DFT results

According to r²SCAN+U+rVV10, Tl3MnCl7 in P4/mbm has a site-projected magnetic moment of Mn of 3.18 μ_B. According to r²SCAN+rVV10, monoclinic Gd(SH)2Br in P21/m has a site-projected magnetic moment of Gd of 6.99 μ_B. According to r²SCAN+U, tetragonal Mg30ZnNiO32 in P4/mmm has a site-projected magnetic moment of Ni of 1.69 μ_B. According to r²SCAN, AgPdF4 in I4/mcm has a site-projected magnetic moment of Ag of 0.12 μ_B, a site-projected magnetic moment of Pd of 0.51 μ_B and a site-projected magnetic moment of F of 0.05 μ_B. According to r²SCAN, Zr2N in P-3m1 has a site-projected magnetic moment of Zr of 0.08 μ_B. According to r²SCAN, rhombohedral Ba4SrIn2 in R-3m has a site-projected magnetic moment of Sr of 0.05 μ_B and a site-projected magnetic moment of In of -0.05 μ_B. According to r²SCAN+U+rVV10, Mn5VCl12 in C2/m has a site-projected magnetic moment of V of 2.49 μ_B. According to r²SCAN, Rb3Ag2PdF9 in P-3m1 has a site-projected magnetic moment of Ag of -0.21 μ_B and a site-projected magnetic moment of Pd of 0.47 μ_B. At the r²SCAN+U level, monoclinic Sr6Co3FeO12 in C2 shows a site-projected magnetic moment of Fe of 3.88 μ_B. According to r²SCAN+U, EuNi2V2O8 in R-3 has a site-projected magnetic moment of Eu of 6.79 μ_B and a site-projected magnetic moment of V of 0.05 μ_B. According to r²SCAN, tetragonal NaUPd6 in P4/mmm has a site-projected magnetic moment of U of 1.67 μ_B. According to r²SCAN, orthorhombic Mn5Si in Cmmm has a site-projected magnetic moment of Si of -0.05 μ_B. At the r²SCAN+U level, triclinic KNpSn2Cl8 in P-1 shows a site-projected magnetic moment of Np of 3.71 μ_B. At the r²SCAN level, monoclinic Sr2ZnSi2 in C2/m shows a site-projected magnetic moment of Zn of 0.03 μ_B. At the r²SCAN level, Ba2InTiO6 in Fm-3m shows a site-projected magnetic moment of Ti of -0.04 μ_B and a site-projected magnetic moment of O of 0.17 μ_B. At the r²SCAN level, monoclinic La6NiAg2 in P21/c shows a site-projected magnetic moment of Ni of 0.04 μ_B.